First-principles data

Formula  System  Theory  Distance from the Te centre to the nearest ligand F atom [Å]  Maximum centre-to-ligand Te–F distance [Å]  Smallest F–Te–F bond angle [°]  Maximum F-Te-F angle [°]
gaseous TeF4  name: tellurium tetrafluoride  ωB97X-D3(BJ)  1.845  1.911  85  163